With HSE06, we obtain for ZrNb3C4 (space group Pm-3m, cubic) (remark: without LO-TO splitting) a highest-frequency Γ mode without LO–TO splitting of 664 cm⁻¹. With PET-MAD-S 1.6+D3(BJ) (machine-learned potential), we obtain for Sr2PtSe (space group R-3m, rhombohedral) (remark: without LO-TO splitting) a highest-frequency Γ mode without LO–TO splitting of 170 cm⁻¹. Calculations on MoPd2 (space group Immm, orthorhombic) (lattice fixed to that of TiPd2) with HSE06 yield a density of states N(E) averaged over approximately E_F ± 0.2 eV of 0.532 states/eV per atom and an average electron speed at the Fermi level of 4.872 10⁵ m/s. Calculations on ordered Ba0.5Sr1.5CoPdN (space group Fmmm, orthorhombic) (+1% biaxial strain parallel to (010)) with r2SCAN+SOC yield a mean atomic volume of 21.2 A^3/atom. Calculations on ordered Cs0.5Rb0.5HSe (space group Pm, monoclinic) with EV93 yield a hole effective mass (harmonic mean over directions) of 1.149 m_e. Calculations on calcium selenide (CaSe) (space group P63/mmc, hexagonal) with r2SCAN+SOC yield a mean atomic volume of 26.5 A^3/atom. With r2SCAN, we obtain for Zn3Ga3Si2TaO14 (space group P321, trigonal) a density ρ of 5.670 g/cm³, an average nearest-neighbor distance of 1.780 Å, a lattice parameter a of 7.821 Å, a lattice parameter c of 4.789 Å and a mean distance d_avg of the 4 nearest atoms from the Zn site of 2.071 Å. Calculations on NbCr2C2N (space group Amm2, orthorhombic) (lattice fixed to that of NbW2C2N) with r2SCAN (remark: without LO-TO splitting) yield a highest-frequency Γ mode without LO–TO splitting of 559 cm⁻¹. With PBEsol, we obtain for antimony(V) oxide (Sb2O5) (space group Fdd2, orthorhombic) (+1% biaxial strain parallel to (001)) (remark: without LO-TO splitting) a highest-frequency Γ mode without LO–TO splitting of 830 cm⁻¹. Calculations on InAl2N3 (space group P-3m1, trigonal) (under 1.5 GPa) with r2SCAN yield a wavenumber of the lowest-lying optical phonon at the Brillouin zone centre (negative if imaginary) of 162.1 cm⁻¹, a directionally averaged lattice thermal conductivity κ_L at 300 K of 16.30 W/m·K, a lattice thermal conductivity κ_⊥ (normal to c) at 300 K of 17.18 W/m·K, a κ_ph ∥ c at 300 K of 14.54 W/m·K and a κ_l,avg (300 K, no isotope scattering) of 16.32 W/m·K. Calculations on CoPt3 (space group C2/m, monoclinic) (+2.4% biaxial strain parallel to (001)) with HSE06 yield a theoretical bandgap energy of 0.00 eV. With DD-RSH-CAM, we obtain for B3P2Sb (space group Imm2, orthorhombic) a theoretical minimum direct band gap of 1.357 eV.